First-principles data

Task: estimate the r2SCAN+rVV10 result for Cd2P2Se6 [R-3].
Answer: bulk modulus K 28 GPa